First-principles data

compound & symmetry & case & experiment & functional & result \\
\hline
CuRh$_2$Zr & P4/mmm & - & - & r2SCAN+SOC & density of states within about 0.2 eV of the Fermi energy 0.807 states/eV per atom; mean Fermi speed 3.121 10⁵ m/s \\
NiZrAs & P6$_3$/mmc & - & - & HSE12s & density of states within about 0.2 eV of the Fermi energy 0.507 states/eV per atom \\
Al$_2$Ag$_2$Mg & C2/m & +2.4% biaxial strain in the (001) plane & - & hybrid DFT (HSE06) & density of states within about 0.2 eV of the Fermi energy 0.198 states/eV per atom; half-trace of the in-plane stress tensor (compression negative) 3.017 GPa \\
Al$_3$MoSc$_2$ & R$\bar{3}$m & - & - & rMS-RPBEl & density of states within about 0.2 eV of the Fermi energy 0.741 states/eV per atom \\
gamma′-tetranickel nitride & - & +1.2% biaxial strain in the (001) plane & - & optB88-vdW+SOC & density of states within about 0.2 eV of the Fermi energy 1.628 states/eV per atom; highest spin magnetic moment among all atomic sites 0.620 Bohr magnetons; max. abs. orbital moment on a single atom 0.098 Bohr magnetons \\
1T-manganese diselenide & - & +0.75% biaxial strain in the (0001) plane & unstrained MnSe2 (cubic, Pa-3): ordered moment 5 μB (for Mn, 4.2 K) & r2SCAN+rVV10+SOC & density of states within about 0.2 eV of the Fermi energy 0.280 states/eV per atom; highest spin magnetic moment among all atomic sites 3.460 Bohr magnetons; max. abs. orbital moment on a single atom 0.024 Bohr magnetons \\
AuNb$_3$ & Pm$\bar{3}$n & -1.5% biaxial strain in the (111) plane & - & DFT (PBEsol) & density of states within about 0.2 eV of the Fermi energy 1.339 states/eV per atom; E$_{strained}$ − E$_{unstrained}$ 5.155 meV atom⁻¹; half-trace of the in-plane stress tensor (compression negative) -3.469 GPa \\
nickel monosilicide (NiSi) & Pmmn & +3% shear strain between [010] and [100] & - & DFT (r2SCAN) & density of states within about 0.2 eV of the Fermi energy 0.261 states/eV per atom; mean Fermi speed 5.944 10⁵ m/s; E$_{strained}$ − E$_{unstrained}$ 3.979 meV atom⁻¹; shear stress 3.788 GPa \\
GaCuNiLa & R3m & +3% uniaxial strain along [1-100], other dimensions held & - & DFT (LDA) & density of states within about 0.2 eV of the Fermi energy 0.686 states/eV per atom; mean Fermi speed 4.024 10⁵ m/s \\
In$_3$CuSr & I4mm & on the lattice of LaCuIn3 & - & hybrid DFT (HSE06) & density of states within about 0.2 eV of the Fermi energy 0.331 states/eV per atom \\
beta-Sn & I41/amd & -0.5% uniaxial strain along [001] & - & SCAN & density of states within about 0.2 eV of the Fermi energy 0.451 states/eV per atom; mean Fermi speed 13.39 10⁵ m/s; E$_{strained}$ − E$_{unstrained}$ 0.149 meV atom⁻¹; uniaxial stress (tension positive) -0.407 GPa \\
Zn$_2$Co$_3$V & P4/mmm & - & - & HSEsol & density of states within about 0.2 eV of the Fermi energy 0.273 states/eV per atom \\